cubic Cu [Fm3̄m, no. 225], indium as a solute on the (100) face, unreconstructed vicinal (9 1̄ 1) surface, steps along [011], terrace width 11.4 Å, one In per 7.6 Å of step length, In substituting for a surface-layer Cu atom in the middle of the terrace | DFT-PBEsol (remark: converged only to about 0.04 eV) | change in work function (Φ − Φ_clean): -0.06 eV